## Ge3MgSe6 (R3, no. 146)
r²SCAN+rVV10 results
density: 4.99 g/cm³
energy above competing phases: 51 meV/atom
cohesive energy: 3.50 eV/atom

## N8YZr5 (Pmn21, no. 31)
r2SCAN meta-GGA results
density: 6.05 g/cm³
energy above competing phases: 137 meV/atom
cohesive energy: 6.74 eV/atom
states at Fermi level: 0.37 per eV per atom

## F10RbY3 (Fm-3m, no. 225)
r2SCAN meta-GGA results
density: 4.63 g/cm³
cohesive energy: 5.87 eV/atom

## Ni5SnSi (P4/mmm)
r2SCAN meta-GGA results
density: 8.46 g/cm³
energy above competing phases: 54 meV/atom
cohesive energy: 4.73 eV/atom
states at Fermi level: 0.18 per eV per atom

## LiSb4Te4 (P-3m1, no. 164)
r²SCAN+D4 results
density: 6.15 g/cm³
energy above competing phases: 31 meV/atom
states at Fermi level: 0.41 per eV per atom

## CuPt8 (I4/mmm, no. 139)
r2SCAN meta-GGA results
density: 20.09 g/cm³
cohesive energy: 5.54 eV/atom
states at Fermi level: 1.077 per eV per atom

## Cd5Mg2Sb2Te4 (C2/c, no. 15)
r²SCAN+rVV10 results
density: 5.37 g/cm³
energy above competing phases: 18 meV/atom
cohesive energy: 2.47 eV/atom

## Ir23La6Nd4 (R-3m, no. 166)
r2SCAN meta-GGA results
density: 15.66 g/cm³
energy above competing phases: 62 meV/atom
states at Fermi level: 0.70 per eV per atom

## Cl2Ga2HgS3 (Amm2, no. 38)
r²SCAN+rVV10 results
density: 4.50 g/cm³
cohesive energy: 3.18 eV/atom

## Zr2N2Po (P21/m)
r²SCAN+rVV10 results
density: 7.37 g/cm³
cohesive energy: 6.38 eV/atom

## CdTi2O5 (Cmcm)
r2SCAN meta-GGA results
density: 4.81 g/cm³
energy above competing phases: 50 meV/atom
cohesive energy: 5.87 eV/atom

## AlSi3Zr2 (Amm2, no. 38)
r2SCAN meta-GGA results
density: 4.76 g/cm³
cohesive energy: 5.47 eV/atom
states at Fermi level: 0.255 per eV per atom

## Ba4Te3 (Pm-3m, no. 221)
r²SCAN+rVV10 results
density: 4.59 g/cm³
energy above competing phases: 66 meV/atom
cohesive energy: 4.09 eV/atom
states at Fermi level: 0.48 per eV per atom

## SrTe2Y (R-3m, no. 166)
r2SCAN meta-GGA results
density: 5.47 g/cm³
energy above competing phases: 40 meV/atom
cohesive energy: 4.37 eV/atom
states at Fermi level: 0.45 per eV per atom

## Bi31O48Ru (R3, no. 146)
r2SCAN meta-GGA results
density: 8.60 g/cm³
energy above competing phases: 52 meV/atom
cohesive energy: 3.89 eV/atom

## O2Po (Pbca, no. 61)
r2SCAN meta-GGA results
density: 8.99 g/cm³
energy above competing phases: 33 meV/atom
cohesive energy: 3.67 eV/atom
measured: O2Po (Fm-3m): density = 8.96 g/cm³